First-principles data

Formula	Symmetry	Theory	Remark	Formation energy [eV per atom]
tetragonal Ca$_2$Sn$_2$AsP	No. 99	LAK	doubtful: it includes the strain energy of another functional's geometry	-0.73
tetragonal Pd$_2$AgAl	No. 123	PBEsol	-	-0.61
Hf2Zr4B3C	C2	PET-OMAD-S (machine-learned potential)	-	-0.47
trigonal ZrSb$_2$O$_6$F$_2$	No. 164	SevenNet-0+D3(BJ) (machine-learned potential)	-	-1.94
tetragonal Cs$_5$AuI$_4$	No. 139	r2SCAN+D3(BJ)-ATM	-	-1.62
ScZr3Ge2	P-4m2	vdW-DF-C09	doubtful: it includes the strain energy of another functional's geometry	-0.71
tetragonal CaGe$_2$Ir$_2$	No. 139	r2SCAN-L	-	-0.49
HgCuSe2	P3m1	SCAN	doubtful: it includes the strain energy of another functional's geometry	-0.11
NiAs-type SnCu	-	PBEsol	-	-0.07
orthorhombic Li$_4$AuNI$_2$	No. 71	HSE06	-	-0.81
monoclinic MgCdGe$_2$Bi$_2$As$_2$	No. 5	TM	doubtful: it includes the strain energy of another functional's geometry	0.06
triclinic AlPO$_2$S$_2$	No. 1	WC	-	-1.58
hexagonal Ti$_6$AgGe	No. 187	LDA+SOC	doubtful: it includes the strain energy of another functional's geometry	-0.22
tetragonal HfZn$_2$Si	No. 123	vdW-DF2	-	-0.11
tetragonal In$_2$SnTe	No. 122	PET-OMAD-S (machine-learned potential)	-	-0.10
LaPd2Al	R-3m	r2SCAN	-	-0.91
LiNb3O8	C2/c	r2SCAN+D3(BJ)	-	-2.87
hexagonal LaAgO$_2$	No. 194	r2SCAN+D3(BJ)-ATM	-	-2.37
CaSn2Se3	P-3m1	MS0	-	-0.91
tetragonal YPdZnSi$_2$	No. 119	BLYP	doubtful: it includes the strain energy of another functional's geometry	-0.59
tetragonal Ti$_4$NbV$_3$Si$_4$	No. 121	BEEF-vdW	-	-0.62
Li2SrCaAs2	P-3m1	LDA	doubtful: it includes the strain energy of another functional's geometry	-1.08
wurtz-kesterite Cu$_2$ZnSiS$_4$	-	vdW-DF-cx	-	-0.64
orthorhombic CaAuAg	No. 74	r2SCAN	-	-0.48
orthorhombic LaSi$_3$	No. 59	r2SCAN	-	-0.25
cubic IrPSe	No. 198	vdW-DF2	-	-0.50
trigonal Cd$_6$Zn$_2$SSe$_7$	No. 156	PBEsol	-	-0.58
CoCu5	P4/mmm	r2SCAN+rVV10	-	0.06
orthorhombic Pb$_2$HfOS$_3$	No. 71	LAK	-	-1.56
cubic IrPS	No. 198	r2SCAN	-	-0.88
rhombohedral Ga$_3$Al$_2$P$_2$Sb$_3$	No. 160	HSE06	-	-0.36
monoclinic Sr$_4$Br$_7$Cl	No. 6	PET-OMAD-S+D3(BJ) (machine-learned potential)	-	-2.46